Computed values

Formula; Case; Theory; Remark; Result
an O vacancy with added N near the interface of amorphous SiO2 on amorphous InGaZnO4 (model 2); 0.5 Å into the amorphous SiO2 from interface 2; HSE06; "one site in one model; includes a wider rearrangement of the stack; not checked against measurements"; "passivation reaction energy at the midgap Fermi level of amorphous InGaZnO₄, chemical potential set by N₂ molecules (negative if exothermic) 1.32 eV; passivation reaction energy at the midgap Fermi level of amorphous InGaZnO₄, NH₃ consumed and 3/2 H₂ formed (negative if exothermic) 2.43 eV"
oxygen-vacancy–nitrogen complex near the interface of an amorphous Al₂O₃ film on amorphous InGaZn₄O₇; distance from interface 2 into the amorphous Al₂O₃: 0.4 Å; HSE06; "one site in one model; a nearby site is lower; a lower state of another sort isn't counted; includes a wider rearrangement of the stack; an unsure charge correction; a lower structure may be missing; not checked against measurements"; "passivation reaction energy at the midgap Fermi level of amorphous InGaZn₄O₇, chemical potential set by N₂ molecules (negative if exothermic) 3.11 eV; passivation reaction energy at the midgap Fermi level of amorphous InGaZn₄O₇, NH₃ consumed and 3/2 H₂ formed (negative if exothermic) 4.22 eV"